DFT results

The etch step (*O)2SiCl2 + HCl(g) + H2O(g) → (*O)SiCl3 + *OH + H2O(g) (HCl breaking the Si-O back bond, with H2O as the proton's relay) on α-quartz SiO2(0001) with a geminal silanol density of 9.7 nm⁻² (1.44 nm² cell) was studied in HSE06-D3(BJ)//r²SCAN+rVV10, where its calculated electronic gap of the starting thin slab model, counting surface states equals 7.43 eV, its highest occupied orbital energy of the initial slab on the absolute vacuum scale equals -9.07 eV, its pre-reaction lowest unoccupied energy level of the slab with respect to vacuum equals -1.65 eV, its calculated band gap Eg of the thin slab after reaction (surface states included, any gas-phase product removed) equals 7.48 eV, its vacuum-referenced energy of the slab's highest occupied state after reaction and desorption of any volatile product equals -8.95 eV and its E_LUMO of the reacted slab (E_vac = 0, any gas product removed) equals -1.47 eV.
Within HSE06-D3(BJ)//r²SCAN+rVV10, the etch step (*N)2(*NH)Si(OH) + H2O(g) → (*N)(*NH)Si(OH)2 + *NH (H2O breaking the Si-N back bond (to *N)) on a-Si3N4 surface model with 4.3 NH2 sites and 4.3 NH sites per nm² (at the Si that starts bonded to O at 1.64, N at 1.71, N at 1.79 and N at 1.86 Å, whose 1.86 Å bond breaks, 1.16 nm² cell) (remark: its edge-sharing tetrahedra may be unusually reactive; one patch of a glass that a learned potential made; one site of one small amorphous model; the surface is metastable, as it has a lower form) is found to have a calculated Eg of the thin slab with adsorbed products, surface states included of 4.52 eV.
The etch step (*Ge)SiBr3 + HCl(g) → *GeH + SiBr3Cl(g) (HCl breaking the last Si-Ge back bond) on Ge(111) with a single hydrogen atom chemisorbed on each first-layer germanium atom (1.25 nm² cell) was studied in HSE06-D3(BJ)//r²SCAN+rVV10 (remark: its k-points omit Γ, so the gap may be too wide), where its calculated electronic gap of the starting thin slab model, counting surface states equals 1.82 eV, its highest occupied orbital energy of the initial slab on the absolute vacuum scale equals -5.15 eV, its pre-reaction lowest unoccupied energy level of the slab with respect to vacuum equals -3.33 eV, its calculated thin-slab band gap including surface states at the transition state equals 1.39 eV, its calculated band gap Eg of the thin slab after reaction (surface states included, any gas-phase product removed) equals 1.82 eV and its vacuum-referenced energy of the slab's highest occupied state after reaction and desorption of any volatile product equals -4.87 eV.
Within HSE06-D3(BJ)//r²SCAN+rVV10, the reaction Al(CH3)2* + H* → AlCH3* + CH4(g) (elimination from an adsorbed fragment; the group's CH3 leaves with the other site's H) at two bonded surface atoms (Al-H and N-Al(CH3)2) on AlN(10-10) slab, otherwise clean (1.23 nm² cell) (remark: its k-points omit Γ, so the gap may be too wide; the saddle covers only a later part of the step; the surface rearranged as it relaxed) is found to have a calculated band gap of the thin slab at the transition state (surface states included) of 2.49 eV.